Simulation summary

Compound, Space group, observed, Method, Result
PdAl2 intermetallic, "Fm-3m, cubic", -, r2SCAN+rVV10, density 5.22 g/cm^3; decomposition energy ΔE_d (compound minus competing phases) 50 meV atom⁻¹; cohesive energy per atom 4.59 eV atom⁻¹; Fermi-level density of states 0.36 per eV per atom
gallium oxide (Ga2O3), "C2, monoclinic", "Ga2O3 (β, C2/m): smallest direct gap 4.9 eV (ARPES)", r2SCAN meta-GGA, computed minimum direct band gap 2.60 eV
Cd(NO3)Br, "P1, triclinic", -, r2SCAN+rVV10, formation enthalpy -0.70 eV atom⁻¹
CaBe2(BO3)2, P-1, -, r2SCAN meta-GGA, ε_s 7.7